Within r2SCAN, Sr3CaPtO6 (R-3c) is found to have a V/N of 14 Å³/atom.

Ca2FeCrO5 (Pnma) was studied in r²SCAN+U, where its V/N equals 12 Å³/atom.

Within r2SCAN, NpKRb2F8 (No. 119) is found to have a V/N of 18 Å³/atom.

Rh5Te8 (No. 164) was studied in r2SCAN, where its V/N equals 24 Å³/atom.